Compound & Space group & System & Method & Result \\
\hline
MoW₆ & R3̄ & - & MS2 & density of states within about 0.2 eV of the Fermi level 0.444 states/eV per atom \\
Sc₃YO₆ & R3 & neutral Y_Sc center (site 3 of 3), 40 atoms/cell & DFT (LDA) & calculated widest gap near the Fermi level 4.188 eV; calculated gap between filled and empty levels 4.188 eV \\
FeNi₃ & - & (111) film, approx. thickness 8 Å, Pd instead of the outermost Ni & AM05 & work function 5.12 eV \\
Sn₂Tl₃CsCl₁₂ & P4̄m2 & - & DFT-r2SCAN & density 4.495 g/cm³; mean distance to the nearest neighbour 2.695 Å; lattice constant a 7.171 Å; lattice constant c 10.12 Å; mean distance from Tl to its 12 nearest neighbours 3.573 Å; mean distance from Cs to its 12 nearest neighbours 3.620 Å \\